First-principles data

Carbon on the oxygen site in A-type La2O3 (charge 0, spin 1, on the O site with 6 La at a mean 2.73 Å, about C2h symmetry, nucleus: La with 6 O at 2.34 to 2.76 Å and 1 C at 2.79 Å, 2.79 Å from the atom with the most spin, mean of 4 alike) was studied in HSE06 (remark: the isotropic part lacks core polarization), where its ¹³⁹La A-tensor principal component (smallest in magnitude) equals 32.3 MHz, its intermediate-magnitude principal value of the ¹³⁹La hyperfine tensor equals 35.1 MHz and its lanthanum-139 principal hyperfine constant Azz (largest in magnitude) equals 74.4 MHz.